Simulation summary

r2SCAN meta-GGA gives Cs2GaP3O10 [P21/c] a V/N of 16.6 Å³/atom.

r2SCAN meta-GGA gives LuBe13 [Fm-3c] a V/N of 9.2 Å³/atom.

r2SCAN meta-GGA gives tetragonal Y2FeRuSi2 (yttrium iron ruthenium silicide) [P-4m2, No. 115] a V/N of 18.5 Å³/atom.

r2SCAN+U predicts that orthorhombic Na2CuCrF7 (sodium copper chromium fluoride) [Pnma, No. 62] has a V/N of 12.4 Å³/atom.

r2SCAN meta-GGA gives orthorhombic Ca-Au-In compound Ca2AuIn3 [Pmm2, No. 25] a V/N of 25.5 Å³/atom.

r2SCAN+rVV10 predicts that monoclinic C13H15N3S [Cc, No. 9] has a V/N of 9.2 Å³/atom.

r2SCAN meta-GGA gives rhombohedral Ag6SbF12 [R-3, No. 148] a V/N of 15.8 Å³/atom.

r2SCAN meta-GGA predicts that rhombohedral Co-Ir compound CoIr3 [R-3m, No. 166] has a V/N of 13.5 Å³/atom.

r2SCAN+rVV10 predicts that monoclinic Rb3KNa2Br6 (rubidium potassium sodium bromide) [C2/m, No. 12] has a V/N of 34.1 Å³/atom.

r2SCAN meta-GGA gives NpSbS [P4/nmm] a V/N of 24.9 Å³/atom.

r2SCAN meta-GGA predicts that tetragonal Zr-Ni-Ir compound Zr5Ni2Ir [I4/mcm, No. 140] has a V/N of 18.7 Å³/atom.

r2SCAN meta-GGA gives monoclinic Ca-Ir-Zn-Ga compound CaIrZnGa [C2/m, No. 12] a V/N of 18.9 Å³/atom.